Compound  Symmetry  System  Method  Remark  Elastic strain energy [meV per atom]
CuBS2  I-42d  +0.5% biaxial strain in the (001) plane  PBEsol  -  0.239
cuprite (Cu2O)  -  +3% biaxial strain in the (111) plane  PBE0  doubtful: it includes the strain energy of another functional's geometry  6.261